Simulation summary

1. RhCp adsorbed on Rh(100): rev-vdW-DF2 shortest bond from adsorbate Rh to surface Rh 2.58 Å, longest Rh-C bond length within the adsorbate 2.23 Å, longest C-C bond length within the adsorbate 1.44 Å